DFT results

Q: What does r2SCAN+rVV10 give for chalcopyrite CaGeN₂ (partner: Ag(111))?
A: The DFT (r2SCAN+rVV10) work of adhesion to the silver (111) surface is 0.96 J/m2, the ratio of work of adhesion to work of cohesion for the interface with Ag(111) (DFT, r2SCAN+rVV10) is 0.41 and the interface energy with Ag(111) (r2SCAN+rVV10) is 1.88 J/m2.

Task: estimate the r2SCAN+rVV10 result for Al₂Si₈C₉O [P2₁, #4] (partner: Ag(111)).
Answer: DFT (r2SCAN+rVV10) work of adhesion to the silver (111) surface 1.74 J/m2, ratio of work of adhesion to work of cohesion for the interface with Ag(111) (DFT, r2SCAN+rVV10) 0.74 and interface energy with Ag(111) (r2SCAN+rVV10) 1.92 J/m2